Task: estimate the r²SCAN+rVV10 result for a random solid solution of GeSeTe (25% Te) (Pnma, orthorhombic).
Answer: mean nearest-neighbour Ge–Se distance 2.56 Å and mean nearest-neighbour Ge–Te distance 2.75 Å

Task: estimate the CCSD(T) embedded in RPA+ result for Si diffusing interstitially in BN (zinc-blende, charge state +2) (remark: this method missed its lab check).
Answer: barrier to long-range migration in 3D 4.53 eV

Q: What does r²SCAN with HSE06 band edges give for a vacant P site in AgAlP2S6 (Fdd2, orthorhombic) (in the growth limit that most favours this defect)?
A: The formation energy for EF in the middle of the band gap is 2.36 eV.

Task: estimate the r2SCAN result for the (101) surface of barium gallium oxide (Ba4GaO) (P2_1/m, monoclinic) (outermost layer Ba, subsurface Ba and Ga).
Answer: surface energy 0.36 J m-2

Q: What does r²SCAN with HSE06 band edges give for a Ga-on-Sc antisite defect in magnesium scandium gallium oxide (MgScGaO4) (Imma, orthorhombic) (in the growth limit that most favours this defect)?
A: The formation energy (charge 0, Fermi level at VBM) is -0.10 eV.

Task: estimate the r2SCAN result for a random alloy of HfMn1.5Al0.5 (P63/mmc).
Answer: ΔHf -0.29 eV/atom

Task: estimate the HSE06 result for Sb on Sn's site in TiSnO4 (Cm) (site 2a at 0.68 0 0.65).
Answer: transition level ε(+1/0) measured from the VBM 3.20 eV and transition level ε(+1/0) measured down from the CBM 0.47 eV

Q: What does r²SCAN+rVV10 with HSE06 band edges give for a H interstitial in mercury zinc telluride (HgZn3Te4) (Pmn2_1, orthorhombic) (in the growth limit that most favours this defect)?
A: The formation energy for EF in the middle of the band gap is 2.15 eV.